First-principles data

formula & symmetry & case & theory & remark & result & experiment \\
\hline
KInCl3 & R3, No. 146 & - & PBE0 & - & computed maximum bandgap in the neighbourhood of the Fermi energy 4.010 eV; computed occupied-unoccupied gap 4.010 eV; G_Hill 5.74 GPa; Hill-averaged Young's modulus 15.40 GPa; C11 27.04 GPa; C12 15.96 GPa & - \\
RbK5P2 & P3m1 & (11-20) surface, 8.5 Å film & r²SCAN+D3(BJ)-ATM & doubtful: the gap is so narrow that the bands may be crossed or inverted & computed band gap Eg 0.12 eV & - \\
(11-20) RuCo5Ni surface & R3m, No. 160 & thickness t = 5.0 Å & DFT (r2SCAN) & - & DOS near EF (about ±0.2 eV) 0.908 states/eV per atom; spin polarization ratio near the Fermi energy -43.10 %; maximum atom-resolved spin moment 2.079 Bohr magnetons & - \\
Zn5In2S8 & I-4m2, No. 119 & Au at the Zn position (Au_Zn) (site 2 of 2), substitution level 1/10 & hybrid DFT (HSE06) & - & computed maximum bandgap in the neighbourhood of the Fermi energy 1.944 eV; computed occupied-unoccupied gap 0.000 eV & undoped Zn5In2S8 (hexagonal): band gap 2.84 eV \\
InAl2B2As5 & P1, No. 1 & neutral missing B atom (v_B) (site 1 of 2), 30-atom supercell, elemental reference states & PET-MAD-S 1.6 (machine-learned potential) & - & energy of formation 1.95 eV & - \\
mullite-type Bi2Al4O9 & - & Cd at the Al position (Cd_Al) (6-fold site), substitution level 1/8 & DFT (r2SCAN) & doubtful & cell spin magnetic moment 0.500 Bohr magnetons; maximum atom-resolved spin moment 0.103 Bohr magnetons & - \\
WMo2ReSe8 & Pm & sheet, 3 layers & r²SCAN+D3(BJ)-ATM & - & cleaving energy 0.34 J m-2 & - \\
scandium monogermanide & C2/c, No. 15 & As at the Ge position (As_Ge), substitution level 1/14 & hybrid DFT (HSE06) & doubtful: it includes the strain energy of another functional's geometry & substitution energy E_sub -0.53 eV & - \\
Hf5Ru4Zn & P4/mmm & (101) surface, 12.6 Å film & DFT (PBEsol) & doubtful & DOS near EF (about ±0.2 eV) 0.587 states/eV per atom & - \\
Zr3NbAl12 & P4mm & neutral Zr-on-Al antisite (site 1 of 8), 64-atom cell & hybrid DFT (HSE06) & - & DOS near EF (about ±0.4 eV) 0.259 states/eV per atom & - \\
Y4AsTe3 & Cmmm, No. 65 & - & hybrid DFT (HSE06) & - & DOS near EF (about ±0.4 eV) 0.371 states/eV per atom & - \\
(100) ordered In0.4Al0.6Sb surface & I-4m2, No. 119 & thickness t = 8.9 Å & hybrid DFT (HSE06) & - & EA 3.84 eV & - \\
Sb4CuNiC2S4 & Cm, No. 8 & - & hybrid DFT (HSE06) & - & computed band gap Eg 0.00 eV & - \\
aluminium tetraoxycarbide & Cmc21, No. 36 & - & hybrid DFT (HSE06) & - & computed maximum bandgap in the neighbourhood of the Fermi energy 5.185 eV; computed occupied-unoccupied gap 5.185 eV & - \\
(010) CaMgNi2In4 surface & Amm2, No. 38 & thickness t = 4.2 Å & DFT (PBEsol) & - & E_vac − EF 3.49 eV & - \\
PdCuF6 & R-3, No. 148 & Ni at the Cu position (Ni_Cu), substitution level 1/4 & DFT (r2SCAN) & - & a-axis lattice constant 4.932 Å; cell parameter along the c axis 13.54 Å; average nearest-neighbor distance at the 6-coordinate dopant site 1.964 Å; relative variation of the volume per atom -0.863 % & - \\